Computed values

formula, method, remark, standard deviation of the lowest single-hop N₂ migration barrier over void-adjacent sites in charge state 0 [eV]
N₂ as a molecular interstitial in an amorphous oxide with cation composition Ga:Zn = 2:1, HISS, a learned potential made the glass; not checked against measurements; a lower hop is often missed; one hop doesn't show how mobile it is, 0.60
interstitial N₂ molecule in amorphous In-Ga-Zn oxide (In:Ga:Zn = 1:1:4), HSE06 hybrid DFT, a learned potential made the glass; not checked against measurements; a lower hop is often missed; one hop doesn't show how mobile it is, 0.63
N₂ as a molecular interstitial in an amorphous oxide with cation composition In:Zn = 1:5, HSE06 hybrid DFT, a learned potential made the glass; not checked against measurements; a lower hop is often missed; one hop doesn't show how mobile it is, 0.48
single N₂ molecule in an interstitial position in amorphous In₂O₃, HSE06 hybrid DFT, a learned potential made the glass; not checked against measurements; a lower hop is often missed; one hop doesn't show how mobile it is; the sites that gave a value needn't be typical, 0.55